First-principles data

r²SCAN run on Ru occupying an interfacial Ti site in the coherent C54 TiSi2(001)/O-terminated α-quartz SiO2(0001) heterostructure, one solute atom in 0.59 nm², cells matched 1:1 at the surfaces, in-plane twist 0.1°, SiO2 strains -2.9% and -3.4%, abc setting ordered shortest to longest (remark: not checked against measurements; an idealized interface, with no sites tried inside the SiO2; the host has moments that may be an artifact; the conductor would break within itself first; the fracture surfaces are metastable; the bare oxygen-rich face may have a lower form) finished: free surface segregation energy, bulk TiSi2 substitutional site → TiSi2 fracture surface (negative when surface-bound) = -0.77 eV